First-principles data

## V3Ru3Ga2 (R3m)
DFT (LDA) results
remark: doubtful: the average over energy may be far from the value at the Fermi level itself, and can even change the other way
density of states within about 0.2 eV of the Fermi energy: 0.686 states/eV per atom

## ZnIn4As4S (R3m)
PET-OMAD-S (machine-learned potential) results
elastic tensor component C44: 20.94 GPa
ν_VRH: 0.308
polycrystalline longitudinal elastic wave velocity vl: 4.030 km/s
polycrystalline shear wave velocity: 2.124 km/s
θD from the mean sound velocity: 236.7 K

## Cs2H2SSe (P-1), P-1 order with 0% unlike pairs
DFT-HSE06 results
remark: doubtful: the cells may differ in a second way, such as a distortion that only some of them made, so their differences needn't come from the stated change
calculated Eg: 3.99 eV

## Rh2NiPtAl4 (Amm2), at 10 GPa
DFT-PBEsol results
volume per atom: 12.6 Å3/atom

## Ti6MoFe (I4/mmm), uniaxial [001] strain of +1.5%
DFT-PBEsol results
density of states within about 0.2 eV of the Fermi energy: 1.367 states/eV per atom
strain energy Es: 1.165 meV atom⁻¹
σ (uniaxial, tension positive): 2.008 GPa

## tetragonal barium titanium oxide, uniaxial [110] strain of +1.2%
DFT-PBEsol results
strain energy Es: 1.452 meV atom⁻¹
σ (uniaxial, tension positive): 3.212 GPa

## ScAsS4 (I-4)
SCAN+rVV10 results
effective mass of electrons: 1.17 m_0

## TaNb3O8F4 (Pmm2)
DFT-r2SCAN results
remark: doubtful
effective mass of electrons: 0.66 m_0